DFT results

* BaSrTi2O6 in Amm2: DFT-r2SCAN (remark: without LO-TO splitting) highest Γ-point phonon frequency 721 cm⁻¹
* AlB5N6 in Amm2, at 8 GPa: GFN1-xTB (tight binding) calculated E_g^dir 1.518 eV
* PbPdO2 in Imma: DFT (LDA) formation energy -1.09 eV per atom
* ZrSn3S8 in R-3m, -3% uniaxial strain along [0001], other dimensions held: RPBE directional harmonic mean hole mass ⟨1/m_h*⟩⁻¹ 0.447 m0, energy relative to the unstrained structure 5.492 meV atom⁻¹, uniaxial stress σ (positive in tension) -2.352 GPa
* RbPbI2Br in Pmmm, at 2 GPa: DFT (LDA) maximum first-shell Rb–neighbour separation r_max 4.130 Å, dilatation ΔV/V -8.274 %
* La2PbHfO6 in R-3, at 4 GPa: MACE-MPA-0 (machine-learned potential) average volume per atom 16.0 Å3/atom
* CoAg in R-3m: DFT (LDA) magnetic moment per atom 0.79 μB/atom
* HfZrO4 in P-4m2, -1.5% biaxial strain in the (001) plane: DFT-PBEsol calculated E_g^dir 4.461 eV